orthorhombic YLu2N3 (space group Immm) was studied in HSEsol, where its calculated largest E_g near the Fermi energy equals 0.894 eV and its calculated highest occupied to lowest unoccupied eigenvalue gap equals 0.894 eV.

A Ge substitutional on B (Ge_B) (site 2 of 2) in hexagonal BN (space group P-6m2) (1 in 18) was studied in rev-vdW-DF2, where its M_tot per cell equals 1.001 μB and its largest single-site spin moment (m_max) equals 0.307 μB.

Measurements on bulk InCuS2 (chalcopyrite, I-42d) find a band gap of 1.53 eV. The (110) facet of roquesite (InCuS2) (5.9 Å film) was studied in GGA-PBEsol, where its calculated band gap equals 0.89 eV.

The (100) surface of Zn5Se3Te2 (space group Imm2) (4.1 Å film) was studied in HSE06@PBE, where its ionization potential equals 6.22 eV.

Within DFT-LDA, CsRbPdHgI6 (space group I-4m2) is found to have an electron band mass of 0.44 m_0.

Within PBEsol+D3(BJ), a neutral In-site vacancy (V_In) (next to 1 In and 3 Se) in trigonal ordered In0.75Ga0.25Se0.75S0.25 (space group P3m1) (32-atom cell, from the pure elements) (remark: doubtful: it includes the strain energy of another functional's geometry) is found to have an energy of formation of 3.01 eV.

As measured, MoO3 (Pnma) has an optical gap of 3.05 eV (direct edge, optical spectra). molybdite (MoO3) was studied in HSE06@PBE, where its calculated band gap equals 3.34 eV.

Within DFT-LDA, neutral interstitial P (P_i) in monoclinic AlGa2N2P (space group Cm) (24-atom cell) is found to have a calculated highest occupied to lowest unoccupied eigenvalue gap of 0.000 eV.

Within PBE+D3, Mg2ZnO3 (space group P-3m1) (remark: doubtful: it includes the strain energy of another functional's geometry) is found to have an E_form of -2.19 eV/atom.

monoclinic In2SiGeO7 (space group Cm) was studied in GGA-PBE, where its electron band mass equals 0.28 m_0.

orthorhombic ordered Hf0.25Zr0.75O2 (space group Immm) was studied in GGA-PBE, where its E_form equals -3.39 eV/atom.

Within GGA-PBE, Cd substituting for Sc in LuScSi2O7 (space group C2) (1 in 4) is found to have a M_tot per cell of 1 μB and a largest single-site spin moment (m_max) of 0.108 μB.